Pb3FeNb2O9 [P-3m1], on the lattice of Ba3FeNb2O9
functional: r²SCAN
total magnetic moment per atom: 0.27 μ_B/atom

PtNi6Ge [P-6m2], spins alternating (0001) planes
functional: LDA
total magnetic moment per atom: 0.14 μ_B/atom

Y₃FeInS₇ [P6₃, No. 173], cell parameters taken from La₃FeInS₇
functional: GGA-PBEsol
total magnetic moment per atom: 0.33 μ_B/atom

NdNi4Cu [Cmmm]
functional: vdW-DF2
total magnetic moment per atom: 0.50 μ_B/atom

CaCrRh₂ [P4/mmm, No. 123]
functional: WC
total magnetic moment per atom: 0.55 μ_B/atom

MgTaCo2 [Fm-3m]
functional: HSEsol
total magnetic moment per atom: 0.26 μ_B/atom

BaVI4 [P2/m]
functional: r²SCAN+D3(BJ)
total magnetic moment per atom: 0.50 μ_B/atom

Ba₂MnPtN [P4/mmm, No. 123], P = 4 GPa
functional: r²SCAN
total magnetic moment per atom: 0.00 μ_B/atom

CrRh₄NiAl₂ [P4/mmm, No. 123]
functional: r²SCAN
total magnetic moment per atom: 0.64 μ_B/atom

Cs₂CuSnTeSe₃ [Cm, No. 8]
functional: HSE
total magnetic moment per atom: 0.12 μ_B/atom

Ni₃Co [P6₃/mmc, No. 194], +2.4% equibiaxial strain in (0001)
functional: PBEsol+SOC
total magnetic moment per atom: 0.93 μ_B/atom
lab value: unstrained Ni3Co (Fm-3m): saturation moment per atom 0.9 μB (extrapolated to 0 K and infinite field, magnetic induction)

MnTe₂ [Cmce, No. 64], (001) in-plane biaxial strain of +1.6%, no out-of-plane cell relaxation
functional: LDA
total magnetic moment per atom: 0.78 μ_B/atom

Nd₂CuO₄ [I4/mmm, No. 139], P = 1.5 GPa
functional: GGA-PBEsol
total magnetic moment per atom: 0.80 μ_B/atom

MnPtNi₂ [P4/mmm, No. 123], cell parameters taken from MnPtPd₂
functional: HSE
total magnetic moment per atom: 1.63 μ_B/atom

H₄NiNBr₃ [P6₃, No. 173]
functional: HSE
total magnetic moment per atom: 0.22 μ_B/atom

ScMnPd₆ [P4/mmm, No. 123]
functional: LDA
total magnetic moment per atom: 0.49 μ_B/atom

FeIrNiGa [F4̄3m, No. 216]
functional: PBEsol+SOC
total magnetic moment per atom: 0.88 μ_B/atom

Mn5Au3 [P4/mmm]
functional: GGA-PBEsol
remark: not the ground state
total magnetic moment per atom: 2.17 μ_B/atom

Mn₂Zr₃SiSn₃ [P6₃/mcm, No. 193]
functional: GGA-PBE
total magnetic moment per atom: 0.71 μ_B/atom

ZnNi5 [Cmmm], -1.5% uniaxial strain along [100]
functional: GGA-PBEsol
total magnetic moment per atom: 0.32 μ_B/atom

Co5Ni3Pt2 [Amm2]
functional: r²SCAN+rVV10
total magnetic moment per atom: 1.27 μ_B/atom

MgMn₂SSe₂ [Imm2, No. 44]
functional: r²SCAN
remark: not the ground state
total magnetic moment per atom: 1.67 μ_B/atom

LaNiO6Br [P312]
functional: GGA-PBEsol
remark: not the ground state; doubtful: two programs disagree under PBEsol
total magnetic moment per atom: 0.22 μ_B/atom

Co₂AgCu₂In [P3m1, No. 156]
functional: r²SCAN
total magnetic moment per atom: 0.49 μ_B/atom

Sc2V2AsP3O16 [Cm], spins alternating (001) planes
functional: TASK
total magnetic moment per atom: 0.00 μ_B/atom

CrSiO₃ [Pmma, No. 51], cell parameters taken from ZnSiO₃
functional: r²SCAN+rVV10
total magnetic moment per atom: 0.80 μ_B/atom

Cd₅NiO₆ [P31m, No. 157]
functional: r²SCAN
total magnetic moment per atom: 0.19 μ_B/atom

NiTa₂Cl₁₂ [P1̄, No. 2]
functional: MS-PBEl
total magnetic moment per atom: 0.13 μ_B/atom

TaTi₂O₆ [P312, No. 149]
functional: r²SCAN
total magnetic moment per atom: 0.11 μ_B/atom

Mn₂Ir₃Ge [P3̄m1, No. 164], P = 6 GPa
functional: rVV10
total magnetic moment per atom: 1.50 μ_B/atom

Ni₇Cu₂ [P3̄1m, No. 162], P = 12 GPa
functional: LDA (VWN)
total magnetic moment per atom: 0.36 μ_B/atom

NiAu2 [C2/m], at 8 GPa
functional: GGA-PBEsol
total magnetic moment per atom: 0.08 μ_B/atom